Computed values

Formula	System	Functional	Remark	Work function with the adsorbate [eV]
Ir(111)-(2×2) with 0.25 ML of O in fcc sites	intact adsorbed PCl3, adsorbed at an areal density of 0.98/nm²	r2SCAN on r2SCAN+rVV10 geometries	at best metastable, as a reacted form is lower	5.34